Simulation summary

## α-cristobalite SiO2(101) with 4.9 single silanols per nm², band of the umbrella of CH3 bonded to N (4 modes per cell) at the reacting site after the step O-H* + HfCp(NMe2)3 → O-Hf(C5H5)(NMe2)2* + HNMe2, 1.6 nm² cell
r²SCAN+rVV10 results
remark: not checked against measurements; the product may have lower forms
IR intensity per cell with the field normal to the surface: 0.3 km/mol

## clean Si(001)-(2×1) surface, band of the Si-O stretch of OH bonded to Si (mixed with the motion of the slab's own bonds; bend of OH bonded to Si; the higher in wavenumber of 2 such; one mode per cell) at the reacting site after the step H2O(g) → OH* + H* (at the two atoms of one dimer (bare Si and bare Si)), simulation cell of 2.4 nm²
GGA-PBEsol results
remark: not checked against measurements; the product may have lower forms
IR intensity per cell with the field normal to the surface: 1.2 km/mol